DFT results

[BEEF-vdW on rescaled rev-vdW-DF2 geometries] Nb_Si in NiSi2(111) (Si termination, depth 4.6 Å) (remark: the same calculation in rev-vdW-DF2 missed its lab check on pure metals): formation energy of substitutional Nb on the Si site (referenced to the elemental solids) = 0.65 eV
[PBE0-D3(BJ)//ωB97X-D3(BJ)] the gas-phase dissociative ionization e⁻ + nBuOH → CH3CH2CH2CHOH⁺ + H + 2 e⁻, parent molecule: 1-butanol: thermodynamic threshold energy at 0 K = 10.30 eV
[r²SCAN+rVV10] (0001)-oriented SiO2 in the α-quartz phase with an uncovered, siloxane-bridged surface, reaction H2S → SH* + H* (dissociative adsorption), slab area 1.44 nm² per cell (remark: one edge is a state of the slab's back; the saddle covers only part of the step; the saddle may be that of another motion): calculated thin-slab band gap with surface states for the activated complex = 4.13 eV
[LAK] HfMoSi [Pnma], after r2SCAN structural relaxation, unit cell with b < a < c: average Fermi velocity = 4.36 ×10⁵ m/s
[optB88-vdW//rev-vdW-DF2] elementary step SiHOCH(CH2N(CH3)2)(CH3)* → SiOCH(CH2N(CH3)2)(CH3)* + H* on the (111) surface of nickel (remark: the same calculation in rev-vdW-DF2 missed its lab check): Ea from the adsorbed reactant = 0.06 eV
[HISS] diamond cubic Si [Fd-3m], B_Si–In_Si complex, net spin moment: 0 μB for charge 0, 1 μB for charge -1 (remark: the spin is unsure; this method missed its lab check): acceptor ionization energy (0/-) = 0.37 eV, (0/-) charge transition level below the CBM = 1.05 eV
[HSE] HfZrO4 [Pc], N on O's site, polar orthorhombic phase, Hf and Zr in alternate (001) planes, charge 0, spin 1/2, on the O site with 2 Hf and 1 Zr at a mean 2.11 Å, about C1 symmetry, nucleus: Hf with 1 N at 2.10 Å and 6 O at 2.11 to 2.24 Å, 2.1 Å from the atom with the most spin (remark: this charge is never the stable one): Voronoi spin population of the atom = -0.003 electrons, atomic s spin population ρs (PAW sphere) = -0.001 electrons, local p-channel spin population (PAW-sphere projection) = -0.001 electrons, d-orbital spin population in the atom's PAW sphere = -0.005 electrons
[RPBE-D3//r²SCAN+rVV10] CF4 adsorbate on a hydroxylated Y2O3(111) surface (bixbyite structure) with a bridging OH coverage of 3.1 per nm², molecular adsorption, coverage 0.52 nm⁻² (remark: not checked against measurements): adsorption energy (negative if bound) = -0.11 eV
[r²SCAN] amorphous In-Ga-Zn-O (In:Ga:Zn = 3:1:1), O atom (bonded to 2 In and 2 Zn; 3.45 Å from the defect) at interstitial H (charge -1; as a hydroxyl; nearest metals Ga at 2.4 Å, Zn at 2.7 Å, Ga at 2.8 Å, Zn at 2.8 Å and Zn at 3.0 Å) (remark: not checked against measurements; a learned potential made the glass; it may ionize in a larger cell; metals trap two of the electrons, and in HSE06 such forms are almost never as stable as charge +1; includes a lasting rearrangement of the glass; without the cell's charged background, about 0.2 eV higher per unit of positive charge; with the core hole its sign may differ): O 1s XPS binding energy shift (initial-state approximation) referenced to the mean of all O sites in the defect-free film = 0.68 eV, O 1s binding energy shift without final-state effects, relative to the same atom in the absence of the defect = 0.14 eV
[LAK + Boltzmann transport with a constant relaxation time] Mg3Ru2 [P4_132], r2SCAN-relaxed structure (remark: the same calculation in r2SCAN missed its lab check on Hall coefficients for a constant mean free path; the mean Hall coefficient's sign depends on the scattering that is assumed): normal Hall coefficient at 295 K (low field, negative for n-type conduction) = -1.28 ×10⁻¹⁰ m³/C
[r²SCAN] InGaZnO4 in a low-density amorphous state at 4.75 g/cm³, Zn atom (neighbours O at 1.86, 1.88 and 1.91 Å; nearest metal Ga at 3.06 Å; 4.62 Å from the defect) at an O vacancy (charge +1; the missing O was bonded to 1 Ga and 2 Zn; nearest metals Ga at 1.8 Å, Zn at 2.6 Å, Zn at 2.8 Å, In at 3.0 Å and Ga at 3.7 Å) (remark: not checked against measurements; a learned potential made the glass; the isotropic part lacks core polarization; this form is never the stable one in HSE06): isotropic part of the ⁶⁷Zn hyperfine interaction = 20.1 MHz, principal ⁶⁷Zn hyperfine coupling constant of smallest magnitude = 19.1 MHz, ⁶⁷Zn hyperfine coupling Ayy (intermediate-magnitude principal value) = 19.9 MHz, largest-magnitude principal component of the zinc-67 hyperfine interaction = 21.2 MHz
[LAK + Boltzmann transport] H-adsorbed RuSi(110) surface in the CsCl structure, 1 H atom per cell, 96 Å² surface supercell (remark: the same calculation in r2SCAN missed its lab check on pure metals; a wider cell would probably scatter more): degree of diffuse electron scattering, 1 - p (0 when purely specular) = 0.304, surface-scattering contribution to the resistivity–thickness product per surface, thick-film limit, averaged over current directions = 9.83 μΩ cm nm, thickness-normalized surface resistivity contribution, Δρ·t per surface, thick film, [001] current direction = 6.01 μΩ cm nm, thickness-normalized surface resistivity contribution, Δρ·t per surface, thick film, [1-10] current direction = 13.74 μΩ cm nm, diffuse scattering cross-section per defect, σ_diff = 1.3 Å², Δ(ρt) relative to the clean surface, per defect per nm² = 0.42 μΩ cm nm
[a collision-limit estimate on PBE0-D3(BJ)] gas-phase reaction [GaCl]2 → 2 GaCl (remark: not checked against measurements): log10 of an upper bound on the high-pressure rate constant in s⁻¹ at 200 °C = 9.0, log10 of an upper bound on the high-pressure rate constant in s⁻¹ at 300 °C = 10.3, log10 of an upper bound on the high-pressure rate constant in s⁻¹ at 400 °C = 11.2
[r²SCAN+rVV10] single Mg atom on free-standing ML 1T-SnS2 with a top-bottom S vacancy pair at the shortest possible separation (remark: this method missed its lab check): E_bind at the most favourable binding site, free-atom reference, positive when bound = 3.93 eV, energy of the Mg atom at its global minimum site, bulk Mg as reference = -2.11 eV, energy change from an adatom on the pristine sheet to the most stable site = -1.58 eV
[r²SCAN with semicore states] amorphous In-Ga-Zn-O (In:Ga:Zn = 5:1:6), Ga atom (bonded to 4 O at 1.81 to 1.87 Å), pristine, quenched model 1 (remark: such values missed their lab check; a learned potential made the glass; the sign means little, as η is near 1): ⁷¹Ga NMR quadrupolar coupling parameter C_Q = -13.6 MHz
[HSE06 ΔSCF on r²SCAN geometries] a-Ga-Zn-O (cation ratio Ga:Zn = 1:2), Zn atom (with a share of the trapped electrons; neighbours O at 1.96 and 2.01 Å; nearest metal Zn at 2.45 Å; 1.54 Å from the defect) at an O vacancy holding one H (charge -1; as H on metal; the missing O was bonded to 1 Ga and 3 Zn; nearest metals Zn at 1.5 Å, Zn at 1.6 Å, Zn at 1.8 Å, Zn at 2.0 Å and Zn at 3.3 Å) (remark: not checked against measurements; a learned potential made the glass; metals trap two of the electrons, and in HSE06 such forms are almost never as stable as charge +1; without the cell's charged background, about 0.2 eV higher per unit of positive charge): zinc 2p core-level binding energy minus its mean value in the film without defects = 0.46 eV